DFT results

sodium indium chloride (NaIn2Cl3) (Immm, no. 71); DFT-PBEsol (remark: without LO-TO splitting); maximum zone-center phonon frequency (no LO-TO splitting) 176 cm-1
In5GaAs3Sb3 (P3m1); PET-MAD-S 1.6 (machine-learned potential) (remark: without LO-TO splitting); maximum zone-center phonon frequency (no LO-TO splitting) 248 cm-1
Sc6CoNi3Zn2 (I4mm), +1.6% biaxial strain in the (001) plane, other dimensions held; r²SCAN+rVV10; density of electronic states g(E) within roughly 0.4 eV on either side of the Fermi level 0.645 states/eV per atom; E_strained − E_unstrained 6.412 meV per atom; average in-plane stress (σ_xx + σ_yy)/2 (tensile > 0) 3.827 GPa
titanium vanadium tin oxide (TiVSn2O8) (Immm, no. 71); PBEsol+U (remark: doubtful); harmonic mean of the directional hole effective masses 2.883 m₀